Computed values

When Cu2MgSiSe2S2 [C2] is calculated with the Bethe-Salpeter equation for an X-ray absorption spectrum (on r2SCAN's bands), the Bethe–Salpeter S 1s photoabsorption cross section at the lowest-energy peak is 0.21 Mb. When K$_2$Pt$_3$SnSe$_6$ [P-3m1, No. 164] (temperature: 300) is calculated with HSE, the lattice thermal conductivity along the most conductive direction at 300 K from the Boltzmann transport equation with HSE06 is 2.24 W/m-K, the isotopically pure mean κ$_L$ at 300 K (HSE06, BTE) is 1.65 W/m-K, the four-phonon scattering fraction for heat-carrying phonons at 300 K (BTE, HSE06) is 8.4 %, the HSE06 BTE mean free path Λ$_{50}$ at 50% thermal conductivity accumulation at 300 K is 30.0 nm, the lattice thermal conductivity along the a axis at 300 K from the Boltzmann transport equation with HSE06 is 2.24 W/m-K and the HSE06-BTE κ$_l$ ∥ b at 300 K is 2.24 W/m-K. When KInTe$_2$ [I-42d, No. 122] is calculated with HSE, the computed bandgap is 1.9 eV. When ordered Mg$_{0.25}$Cd$_{0.75}$Se [P-43m, No. 215] is calculated with HSE, the computed minimum vertical gap between the valence and conduction bands is 2.04 eV. We ran G0W0 from r2SCAN (with r2SCAN's spin-orbit coupling added) on Zn3BeSe4 [P-43m] and found that its computed minimum direct band gap (G0W0+SOC) is 3.28 eV and its computed energy difference between the lowest direct and fundamental quasiparticle gaps (G₀W₀ including spin–orbit coupling) is 0.00 eV. We ran GGA-PBEsol on HgBeSe$_2$ [I-42d, No. 122] (temperature: 300) and found that its phonon thermal conductivity κ$_{ph}$ in the best heat-conducting direction at 300 K (Boltzmann transport, PBEsol functional) is 1.93 W/m-K, its κ$_l$,avg (300 K, isotopically pure, BTE, PBEsol) is 1.87 W/m-K, its PBEsol-BTE ratio of four-phonon to total scattering for heat-transporting modes at T = 300 K is 26.5 %, its mean free path at which the normalised cumulative κ$_{ph}$ reaches 0.5 at 300 K in PBEsol BTE calculations is 89.7 nm, its a-axis lattice thermal conductivity at 300 K (BTE, PBEsol) is 1.93 W/m-K and its b-axis lattice thermal conductivity κ$_{lat}$ at 300 K (PBEsol, phonon BTE) is 1.93 W/m-K. When Li$_6$MgSn$_2$ [Pnnm, No. 58] is calculated with r²SCAN, the enthalpy of formation is -0.4 eV/atom. When CaFeOSe [Pnma, No. 62] (temperature: 300, mass of: Se, mass: 16.0) is calculated with Boltzmann equation in the hybrid HSE06, with Se's mass set to 16 (remark: without scattering by spins), the κ$_{ph}$,b (300 K, HSE06 BTE, modified mass for one atomic species) is 7.17 W/m-K and the HSE06 phonon thermal conductivity in the c direction at 300 K from the Boltzmann transport equation with the mass of one atomic species changed is 4.90 W/m-K. We ran r²SCAN on beta-Ca2SiO4 [P21/c] and found that its lattice thermal conductivity κ$_a$ at 300 K from r2SCAN BTE calculations is 2.62 W/m-K, its κ$_{ph}$(300 K) parallel to b from the Peierls–Boltzmann equation at the r²SCAN level is 3.37 W/m-K, its c-axis lattice thermal conductivity at 300 K from the Boltzmann transport equation with r2SCAN is 2.64 W/m-K, its MFP below which phonons contribute 50% of κ$_{lat}$ at 300 K (r²SCAN, BTE) is 12.4 nm, its r2SCAN-BTE orientationally averaged lattice thermal conductivity at 300 K in the isotopically pure limit is 2.90 W/m-K and its τ$_{4ph}$⁻¹/τ$_{tot}$⁻¹ for heat-carrying modes (r2SCAN-BTE, T = 300 K) is 12.2 %. When HfTi$_2$Ge [Cmcm, No. 63] is calculated with r2SCAN with the coupling to phonons, the r2SCAN Sommerfeld coefficient is 11.01 mJ/(mol K²). We ran r2SCAN+D4 on SiAsS [P-1, No. 2] and found that its lattice thermal conductivity κ$_a$ at 300 K from r2SCAN BTE calculations is 7.17 W/m-K, its κ$_{ph}$(300 K) parallel to b from the Peierls–Boltzmann equation at the r²SCAN level is 19.47 W/m-K, its c-axis lattice thermal conductivity at 300 K from the Boltzmann transport equation with r2SCAN is 4.42 W/m-K, its τ$_{4ph}$⁻¹/τ$_{tot}$⁻¹ for heat-carrying modes (r2SCAN-BTE, T = 300 K) is 11.0 %, its MFP below which phonons contribute 50% of κ$_{lat}$ at 300 K (r²SCAN, BTE) is 61.4 nm and its r2SCAN-BTE orientationally averaged lattice thermal conductivity at 300 K in the isotopically pure limit is 9.39 W/m-K. When a (210)-oriented CaGeN surface [P4/nmm, No. 129] is calculated with r²SCAN, the surface formation energy is 0.7 J/m2. We ran optB86b-vdW on HfTeS [P3m1, No. 156] and found that its total magnetic moment per atom is 0.0 μB/atom. When La$_2$Sn$_2$O$_7$ pyrochlore is calculated with r2SCAN with the gap of HSE06, with independent particles, the 365 nm k value of the film is 0.00 and the film n at 365 nm is 2.09. We ran r²SCAN on Ba$_2$UN$_3$ [C2/c, No. 15] (remark: the magnetic order is undecided) and found that its total magnetic moment per atom is 0.0 μB/atom. We ran Boltzmann transport at a constant relaxation time (r2SCAN's bands fitted to HSE06's, with spin-orbit coupling) on Al2SiTe [I-42d] (temperature: 900, bands: hse06, doping: 19) and found that its S (n$_e$ = 10¹⁹ cm⁻³, T = 900 K, constant τ) is -434 uV/K, its conductivity mass of electrons (n = 10¹⁹ cm⁻³, T = 900 K) is 0.45 mₑ, its electron Fermi-surface complexity factor (carrier density 10¹⁹ cm⁻³, T = 900 K) is 3.2, its n-type PF_max (900 K, τ = 10 fs) is 47.2 μW/(cm K²), its maximum n-type power factor along the best axis at 900 K (τ = 10 fs) is 58.4 μW/(cm K²) and its ratio of the maximum n-type power factor along the best axis to the worst-axis power factor at the same carrier concentration and 900 K is 2.3. We ran HSE06, on the structure from r2SCAN+U, of the electrons alone, at long wavelengths on spinel CoMn$_2$O$_4$ and found that its Δn is 0.305 and its refraction index is 2.238. When RuIr2 [P-3m1] is calculated with r²SCAN, the enthalpy of formation is 0.0 eV/atom. We ran r2SCAN+rVV10 on SrAlF$_5$ [P2$_1$/c, No. 14] and found that its total magnetic moment per atom is 0.0 μB/atom. When Sc$_5$SiTe$_4$ [R-3m, No. 166] is calculated with r2SCAN+rVV10, the mass per unit volume is 5.20 g/cm^3, the decomposition energy (negative if stable) is 13 meV atom⁻¹, the cohesion energy is 4.86 eV/atom and the D(E$_F$) is 0.49 per eV per atom. We ran HSE on Li2MgSi [P-43m] and found that its enthalpy of formation is -0.3 eV/atom. When the (210) surface of BaSi2B2O8 [Pnma] is calculated with r²SCAN, the surface formation energy is 0.8 J/m2. We ran HSE on NaNbO$_2$ [P6$_3$/mmc, No. 194] and found that its computed minimum vertical gap between the valence and conduction bands is 2.41 eV. When Zr$_2$TlC MAX phase is calculated with r²SCAN, the minimum eigenvalue of the electron-phonon resistivity tensor ρ$_e$-ph at 300 K is 10.67 μΩ·cm.